Calculations on Ag2CuSbSe4 [I-42m] with vdW-DF2 yield a formation energy from the elements of -0.09 eV per atom.

With r²SCAN, we obtain for Ta2ZrWC2 [P3m1] a density of 12.94 g/cc, a mean nearest-neighbor separation of 2.190 Å, a lattice parameter a of 3.137 Å, a length of lattice vector c of 9.950 Å and a mean bond length between the Zr site and its 3 nearest neighbours of 2.290 Å.

With WC, we obtain for Ca3Zn2Ga [P4/mmm] a V/N of 23.5 Å3/atom.

With r²SCAN, we obtain for TiAu4 [I4/m] (uniaxial strain ∥ [100]: -1.5%) a V/N of 16.9 Å3/atom.

Calculations on CdGePAs [I212121] with r²SCAN yield a lattice parameter a of 5.824 Å, a b-axis length of 5.905 Å, a length of lattice vector c of 11.08 Å, a density of 5.073 g/cc and a mean nearest-neighbor separation of 2.428 Å.

With rVV10, we obtain for Hf3SSe5 [P3m1] a theoretical minimum direct band gap of 1.209 eV.

Calculations on ZnHgS2 [I-42d] with PET-MAD-S 1.6 (machine-learned potential) yield a bulk modulus B_0 of 64 GPa.

Calculations on Ir3Pd3Ge2Si [P-6] with r2SCAN+SOC yield a near-Fermi-level density of states (DOS, window half-width ≈ 0.2 eV) of 0.613 states/eV per atom.

With PBEsol+DMFT, we obtain for Sc2PdZn [P4/mmm] a largest screened d-shell local moment in the paramagnetic phase of 0.000 μ_B, a largest instantaneous d-shell magnetic moment of 0.740 μ_B and a m*/m_band of 1.002.

Calculations on SrTiF5 [C2/c] with HSE yield a highest Gamma-point phonon wavenumber of the calculated cell of 575.2 1/cm and a highest spin moment of any atom of 0.764 μ_B.

Calculations on LuWO4 [Cmmm] with PBEsol+SOC yield a near-Fermi-level density of states (DOS, window half-width ≈ 0.2 eV) of 0.469 states/eV per atom.

With r²SCAN, we obtain for Hg2Zn3S2Te3 [Imm2] (uniaxial strain ∥ [100]: -1%) an E(ε) − E(0) of 0.528 meV atom⁻¹ and a uniaxial stress (tension positive) of -0.622 GPa.

Calculations on Ga3Al2AsSb4 [Imm2] (+1.5% uniaxial strain along [010], other dimensions held) with r2SCAN-L yield an E(ε) − E(0) of 2.073 meV atom⁻¹ and a uniaxial stress (tension positive) of 1.510 GPa.

Calculations on InFeB2O6 [R-3] with mTASK (remark: not the ground state) yield a magnetic moment per atom of 0.50 μB/atom.

With HSE, we obtain for LiSb3O4Cl2 [Amm2] (+3% equibiaxial strain in (100), other strain components zero) a theoretical bandgap energy of 2.86 eV.

Calculations on Cs2KOCl [P4/mmm] with GGA-PBEsol yield an elastic stiffness constant C13 of 7.03 GPa, an elastic stiffness constant C33 of 45.72 GPa, an elastic stiffness constant C44 of 7.21 GPa, a polycrystalline Poisson's ratio ν (Hill average) of 0.274, a polycrystalline longitudinal sound velocity of 3.013 km s⁻¹ and an isotropic aggregate V_S of 1.681 km s⁻¹.